Calculated properties

* clean Rh(111), C atom (in C8H10O2Ru; bonded to 2 H, C and Ru; one of 2 alike) of the adsorbed product of the step Ru(dmbd)(CO)3 → Ru(dmbd)(CO)2* + CO* (dmbd = 2,3-dimethylbutadiene), adsorbed at an areal density of 1.01/nm²: r2SCAN ΔSCF on r2SCAN+rVV10 geometries (remark: not checked against measurements; the product may have lower forms; a charge-transfer final state, so the main line may lie higher) core-level C 1s binding-energy shift (relative to C bonded to 2 H, C and Ru in gaseous Ru(dmbd)(CO)3, after adding the adsorbate-free surface's work function) -1.39 eV, final-state (screening) part of the C 1s shift (relative to C bonded to 2 H, C and Ru in gaseous Ru(dmbd)(CO)3, after adding the adsorbate-free surface's work function) -2.08 eV